Computed values

At the HSE06 + spin-orbit coupling level, conduction electrons in SrCuScSe3 (P21/m) shows a Seebeck coefficient at 900 K and a carrier concentration of 1e+18 cm⁻³ of -592 uV/K, a Seebeck coefficient at 900 K and a carrier concentration of 1e+19 cm⁻³ of -396 uV/K, a Seebeck coefficient at 900 K and a carrier concentration of 1e+20 cm⁻³ of -199 uV/K and a Seebeck coefficient at 900 K and a carrier concentration of 1e+21 cm⁻³ of -47 uV/K.
According to r²SCAN + spin-orbit coupling, electrons in GaGeF5 (Immm) has a Seebeck coefficient at 900 K and a carrier concentration of 1e+18 cm⁻³ of -688 uV/K, a Seebeck coefficient at 900 K and a carrier concentration of 1e+19 cm⁻³ of -490 uV/K, a Seebeck coefficient at 900 K and a carrier concentration of 1e+20 cm⁻³ of -294 uV/K and a Seebeck coefficient at 900 K and a carrier concentration of 1e+21 cm⁻³ of -114 uV/K.
At the HSE06 + spin-orbit coupling level, conduction electrons in Mg2AuGaSe4 (I-42m) shows a Seebeck coefficient at 900 K and a carrier concentration of 1e+18 cm⁻³ of -402 uV/K, a Seebeck coefficient at 900 K and a carrier concentration of 1e+19 cm⁻³ of -213 uV/K and a Seebeck coefficient at 900 K and a carrier concentration of 1e+20 cm⁻³ of -75 uV/K.
According to r²SCAN + spin-orbit coupling, conduction electrons in DyCu4In (F-43m) (remark: The undoped crystal's own electrons and holes change the coefficient by 10 μV/K or more up to 10²⁰ per cm³ at 300 K, up to 10²⁰ at 600 K and up to 10²⁰ at 900 K, and the second set's often at heavier doping and lower temperature too. Those values, of which some even have their sign reversed, hang on the overlap, and on giving electrons and holes the same relaxation time. r2SCAN can close a real gap. In the DFT code and without spin-orbit coupling, HSE06 gives these bands no gap) has a Seebeck coefficient at 900 K and a carrier concentration of 1e+18 cm⁻³ of 10 uV/K, a Seebeck coefficient at 900 K and a carrier concentration of 1e+19 cm⁻³ of 7 uV/K, a Seebeck coefficient at 900 K and a carrier concentration of 1e+20 cm⁻³ of -15 uV/K and a Seebeck coefficient at 900 K and a carrier concentration of 1e+21 cm⁻³ of -74 uV/K.
At the HSE06 + spin-orbit coupling level, hole carriers in NaAlF4 (Cmcm) shows a Seebeck coefficient at 900 K and a carrier concentration of 1e+18 cm⁻³ of 845 uV/K, a Seebeck coefficient at 900 K and a carrier concentration of 1e+19 cm⁻³ of 646 uV/K, a Seebeck coefficient at 900 K and a carrier concentration of 1e+20 cm⁻³ of 448 uV/K and a Seebeck coefficient at 900 K and a carrier concentration of 1e+21 cm⁻³ of 250 uV/K.
According to r²SCAN + spin-orbit coupling, holes in SnGe4O9 (C2) has a Seebeck coefficient at 900 K and a carrier concentration of 1e+18 cm⁻³ of 815 uV/K, a Seebeck coefficient at 900 K and a carrier concentration of 1e+19 cm⁻³ of 617 uV/K, a Seebeck coefficient at 900 K and a carrier concentration of 1e+20 cm⁻³ of 418 uV/K and a Seebeck coefficient at 900 K and a carrier concentration of 1e+21 cm⁻³ of 217 uV/K.
At the HSE06 + spin-orbit coupling level, conduction electrons in Ba2Ta2O7 (Imma) shows a Seebeck coefficient at 900 K and a carrier concentration of 1e+18 cm⁻³ of -631 uV/K, a Seebeck coefficient at 900 K and a carrier concentration of 1e+19 cm⁻³ of -434 uV/K, a Seebeck coefficient at 900 K and a carrier concentration of 1e+20 cm⁻³ of -248 uV/K and a Seebeck coefficient at 900 K and a carrier concentration of 1e+21 cm⁻³ of -103 uV/K.
At the HSE06 + spin-orbit coupling level, hole carriers in Sr2ScNbO6 (C2/m) shows a Seebeck coefficient at 900 K and a carrier concentration of 1e+18 cm⁻³ of 849 uV/K, a Seebeck coefficient at 900 K and a carrier concentration of 1e+19 cm⁻³ of 651 uV/K, a Seebeck coefficient at 900 K and a carrier concentration of 1e+20 cm⁻³ of 453 uV/K and a Seebeck coefficient at 900 K and a carrier concentration of 1e+21 cm⁻³ of 258 uV/K.